At the r2SCAN level, WO2Se [P4/mmm, tetragonal] (on the lattice of WO2S) shows a calculated bandgap energy of 0.00 eV. At the GW (G0W0@PBE) level, Sc2AlN3 [P-3m1, trigonal] (-0.8% uniaxial strain along [0001]) (remark: doubtful: the result may have an error that comes from the set-up or the analysis) shows a calculated bandgap energy of 1.39 eV. According to revPBE, Ba2TiSnO6 [P4/mmm, tetragonal] has a calculated bandgap energy of 2.20 eV. At the PBE0 level, Al3PAsSb [Cm, monoclinic] (+4.5% biaxial strain in the (001) plane, other dimensions held) shows a calculated bandgap energy of 2.39 eV. In the lab, BaTiO3 (Pm-3m) shows a band gap of 3.41 eV (thermal gap from high-temperature equilibrium conductivity (above 600 C), conductivity minimum vs PO2). At the HSE06 level, cubic perovskite barium metatitanate shows a calculated bandgap energy of 3.09 eV. According to r2SCAN, ordered NiGe0.125Si0.875 [Cm, monoclinic] (+1.6% biaxial strain in the (001) plane, other dimensions held) has a calculated bandgap energy of 0.00 eV. At the HSE06 level, barium dichloride [Pnma, orthorhombic] (-2.25% biaxial strain in the (100) plane) shows a calculated bandgap energy of 6.09 eV. At the PBE0 level, ordered Hf0.5Zr0.5O2 [I-4m2, tetragonal] shows a calculated bandgap energy of 6.42 eV. According to HSE06, LaSc2S4I [P4/mmm, tetragonal] (on the lattice of LaSc2S4Br) has a calculated bandgap energy of 1.50 eV. At the HSE06@PBE level, Cd2Bi2S4IBr [Cm, monoclinic] (+1.2% biaxial strain in the (001) plane) shows a calculated bandgap energy of 2.45 eV. When TiO2 (TiO2(B)) is measured, the band gap is 3.0 eV (n-type). At the RPBE level, titanium(IV) oxide [P6222, hexagonal] shows a calculated bandgap energy of 3.29 eV. At the HSE06 level, Zr3VO8 [Pm-3m, cubic] (at 4 GPa) shows a calculated bandgap energy of 0.00 eV.